compound; symmetry; system; method; remark; E_form [eV per atom]
CuRuFeAl; F-43m; -; RPA@PBEsol; doubtful: it includes the strain energy of another functional's geometry; -0.09
monoclinic HfTa₂VS₈; P2/m, No. 10; -; HSE06+D3(BJ); doubtful: it includes the strain energy of another functional's geometry; -1.38
tetragonal Ag₂Cu₅; I4/mmm, No. 139; input symmetry Immm; PBEsol; -; 0.05
Gd3Pt2AuIn3; P-62m; -; r²SCAN; -; -0.99
double perovskite Ba₂CoWO₆; -; -; TPSS; doubtful: it includes the strain energy of another functional's geometry; -2.35
tetragonal SbTeO; I4/mmm, No. 139; -; TM; -; -0.67
SnGeS2; P4/mmm; -; r²SCAN; -; -0.23
hexagonal LaPt₂Ga; P6₃/mmc, No. 194; -; LDA; doubtful: it includes the strain energy of another functional's geometry; -0.94
SrPtGe2; R-3m; -; vdW-DF3-opt1; -; -0.73
tetragonal ordered Mg₀.₅Hg₀.₅SnP₂; I-4, No. 82; -; HSE06; -; -0.20
hexagonal ZrCu₂Ga; P6₃/mmc, No. 194; -; PET-MAD-S 1.6 (machine-learned potential); -; -0.39
tetragonal Ti₂MnRh₂AuGa₂; P-4m2, No. 115; -; AM05; doubtful: it includes the strain energy of another functional's geometry; -0.61